gas-phase reaction SiF4 + NH3 → SiF3(NH2) + HF | transition-state theory on r2SCAN-D4//PBE0-D3(BJ) (remark: not checked against measurements; the barrier from the reactants' complex may be much higher) | log10 of the effective first-order rate constant in s⁻¹ for 100 Pa of coreactant at 200 °C: -7.4 | log10 of the effective first-order rate constant in s⁻¹ for 100 Pa of coreactant at 300 °C: -5.5 | log10 of the effective first-order rate constant in s⁻¹ for 100 Pa of coreactant at 400 °C: -4.2
amorphous oxide with a metal composition of In:Ga:Zn = 2:1:1, Zn atom (bonded to 4 O at 1.94 to 2.07 Å), defect-free, quenched sample 4 | r2SCAN with semicore states (remark: such values missed their lab check; a learned potential made the glass) | ⁶⁷Zn C_Q: -20.7 MHz
wurtzite-structure AlN with 25% of its cation sites occupied by Sc, (0001) film at +3% biaxial strain, one quasi-random Al36Sc12N48 cell, uniform polarization reversal through the layered hexagonal structure | DFT-LDA (remark: not checked against measurements) | barrier height for polarization switching: 60.3 meV per formula unit | energy offset of the reversed-polarization state from the starting state, without dopant migration: 2.9 meV per formula unit
amorphous TiO2 with 4.1 OH per nm², reaction MoCl5 → MoCl4* + Cl* at a full inhibitor layer of acetic acid (bound by AcOH + OH* → C2H3O2* + H2O; 4.1 per nm²), less one molecule per cell,, 1.46 nm² cell, gas at 10 Pa | transition-state theory on HSE06-D3(BJ)//r2SCAN+rVV10 (remark: not checked against measurements; one patch of a glass that a learned potential made; the product can fall back, so it assumes a further step that takes 1 s; with estimated vibrations) | log₁₀ of the net reaction rate per surface site (s⁻¹) at 250 °C, side reactions ignored: -6.8 | log₁₀ of the net reaction rate per surface site (s⁻¹) at 400 °C, side reactions ignored: -8.4 | log₁₀ of the net reaction rate per surface site (s⁻¹) at 550 °C, side reactions ignored: -9.4
gas-phase dissociation MoCl4(PMe3) → MoCl4 + PMe3 | ωB97M-V//ωB97X-D3(BJ) (remark: not checked against measurements) | energy required to break the bond at T = 0 K: 1.43 eV
gas-phase dissociation TaF5(NHMe2) → TaF5 + HNMe2 | ωB97M-V//ωB97X-D3(BJ) (remark: not checked against measurements) | energy required to break the bond at T = 0 K: 1.54 eV
gas-phase reaction Cr(CO)5(SMe2) → Cr(CO)5 + Me2S | a collision-limit estimate on r2SCAN-D4//PBE0-D3(BJ) (remark: not checked against measurements) | log10 of the upper-bound first-order rate constant (s⁻¹) in the high-pressure limit at 200 °C: 2.9 | log10 of the upper-bound first-order rate constant (s⁻¹) in the high-pressure limit at 300 °C: 5.7 | log10 of the upper-bound first-order rate constant (s⁻¹) in the high-pressure limit at 400 °C: 7.6
Ru(PF3)4 on Ru(0001) | rev-vdW-DF2 (remark: this method missed its lab check; some starts fell apart, so it may be short-lived) | formation energy referenced to solid Ru and gas-phase HF, PH3 and H2: -9.45 eV
gas-phase dissociation Rh(Me-amd)(CO)2⁻ → Rh(Me-amd)(CO)⁻ + CO, Me-amd: N,N'-dimethylacetamidinato | ωB97M-V//ωB97X-D3(BJ) (remark: not checked against measurements) | reaction energy for dissociation at 0 K: 1.23 eV
HfO2/SiO2 on Si(001), O atom (bonded to 2 Si at 1.62 to 1.64 Å with an angle of 177°; 2.6 Å from the defect's centre; 0.2 Å into the Si from the Si/SiO2 interface at the channel's lower face) at an O vacancy (charge 0; 0.9 Å into the amorphous SiO2 from the Si/SiO2 interface at the channel's lower face) in a stack | r2SCAN ΔSCF on HSE06 geometries (remark: atoms' shifts narrowly missed their lab check; one small model of the interface; includes this model's interface dipole) | ΔEB(O 1s) relative to the average inside the defect-free amorphous SiO2 on the upper channel surface: -1.30 eV
OH⁻-mediated Ga–P bond scission in the GaP model cluster Ga(OH)2(H2O)-PH2 in water, 2 further explicit waters, etchant at 1 mol/L, hydrolysis | ωB97M-V/SMD//B3LYP-D4 (remark: this method missed its lab check; includes the metal's uptake of water; the metal may hold too few waters) | free energy of the pre-reaction complex with respect to the isolated reactants at 25 °C: -62.8 kJ/mol | Gibbs energy at 25 °C of transition state 1 (Ga–O formation with Ga–P scission) with respect to the infinitely separated reactants: 31.4 kJ/mol | Gibbs energy of the intermediate relative to the separated reactants (with the bond broken and no new group other than water on the metal, 25 °C): 10.8 kJ/mol | ΔG of TS2 vs. separated reactants (H transfer, 25 °C): 10.8 kJ/mol | relative free energy of the product complex (PC) at 25 °C, with the sum of the isolated reactants set to zero: -68.0 kJ/mol
Heusler Ni2NbSn, r2SCAN structure | r2SCAN with spin–orbit coupling (remark: the lattice has imaginary phonons at 295 K in one or more functionals) | ρ₀ × λ, isotropic constant electron mean free path: 11.9 ×10⁻¹⁶ Ω m²